Computed values

missing O atom with F added, near the boundary of amorphous HfO$_2$ on amorphous SiO$_2$, 1.2 Å into the amorphous HfO2 from interface 1 by r2SCAN (remark: one site in one model; a nearby site is lower; a lower state of another sort isn't counted; a lower structure may be missing; includes a wider rearrangement of the stack; not checked against measurements) => binding energy versus interstitial F 4.7 Å into amorphous HfO$_2$, positive if bound, p-type limit with E$_F$ at the a-HfO$_2$ VBM 0.82 eV, binding energy (positive if bound) relative to interstitial F 4.7 Å into the amorphous HfO$_2$, Fermi level at mid-gap of amorphous HfO$_2$ 2.05 eV